DFT results

Task: estimate the r2SCAN result for In2Al3As5 [I-4m2] (on the lattice of Ga2Al3As5).
Answer: static dielectric constant ε_0 10.9

Task: estimate the r2SCAN+D3(BJ) result for trigonal La₂H₂ClI₃ [P3m1] (fixed Y₂H₂ClI₃ cell).
Answer: wavenumber of the lowest-lying optical phonon at the Brillouin zone centre (negative if imaginary) 22.39 cm⁻¹

Task: estimate the r2SCAN result for GaGeSb [R-3m].
Answer: formation enthalpy -0.06 eV per atom

Task: estimate the rev-vdW-DF2 result for orthorhombic Ta₂V₃ [Fmmm] (at a pressure of 4 GPa).
Answer: cell volume per atom 14.9 A^3/atom

Q: What does PBEsol give for trigonal HfV₂C₂N [P3m1] (fixed HfTi₂C₂N cell)?
A: The DOS near E_F (about ±0.2 eV) is 0.423 states/eV per atom, the direction-averaged Drude plasma frequency is 3.470 eV, the ab-plane unscreened plasma frequency is 4.005 eV, the c-axis unscreened plasma energy is 2.009 eV, the ρ_0λ averaged over transport directions is 14.78 10⁻¹⁶ Ω m² and the basal-plane ρλ is 11.21 10⁻¹⁶ Ω m².

Q: What does MACE-MPA-0+D3(BJ) (machine-learned potential) give for trigonal LaPtI [P3̄m1] (biaxial ε_∥ = +0.75%, (0001) plane)?
A: The cell volume per atom is 32.2 A^3/atom.

Q: What does optB88-vdW give for Pd [Fm-3m]?
A: The DOS near E_F (about ±0.2 eV) is 2.331 states/eV per atom and the mean Fermi speed is 2.755 10⁵ m/s.

Q: What does PET-MAD-S 1.6 (machine-learned potential) give for tetragonal CaMgS₂ [P4/mmm] (+3.6% (001) biaxial strain, out-of-plane dimension fixed)?
A: The energy difference ΔE with respect to the unstrained lattice is 25.09 meV per atom and the mean biaxial stress (tension positive) is 4.914 GPa.

Task: estimate the r2SCAN+rVV10+SOC result for Ba2AgCu [R3m].
Answer: cell volume per atom 37.8 A^3/atom

Task: estimate the HSE06 result for tetragonal KTaAs₂ [I4̄2d].
Answer: calculated minimum direct band gap 1.170 eV

Q: What does PET-MAD-S 1.6 (machine-learned potential) give for hexagonal Al₃NP₂ [P6₃mc]?
A: The wavenumber of the lowest-lying optical phonon at the Brillouin zone centre (negative if imaginary) is 69.96 cm⁻¹.

Task: estimate the r2SCAN result for trigonal ordered In₀.₇₅Al₀.₂₅P [P3m1].
Answer: lattice parameter a 4.089 Å, lattice parameter c 13.47 Å, crystallographic density D_x 4.216 g cm⁻³ and average nearest-neighbor distance 2.482 Å

Task: estimate the LDA result for tetragonal RbCaH₂F [P4/mmm].
Answer: wavenumber of the lowest-lying optical phonon at the Brillouin zone centre (negative if imaginary) 64.57 cm⁻¹

Task: estimate the r2SCAN result for rock-salt ZrC [Fm3̄m] (biaxial ε_∥ = -1.5%, (110) plane) (remark: without LO-TO splitting).
Answer: maximum zone-center phonon frequency (no LO-TO splitting) 450 cm⁻¹
Experimentally, unstrained ZrC (Fm-3m) has a zone-centre TO phonon of 13 THz (zone-centre optical mode, TO and LO not distinguished).

Task: estimate the HSE06 result for NaLiCdO2 [P3m1] (+1.5% biaxial strain in the (11-20) plane).
Answer: calculated band gap 2.38 eV

Q: What does HSE06 give for tetragonal MgZr₂Rh [P4mm] (at a pressure of 6 GPa)?
A: The DOS near E_F (about ±0.2 eV) is 0.357 states/eV per atom and the mean Fermi speed is 5.136 10⁵ m/s.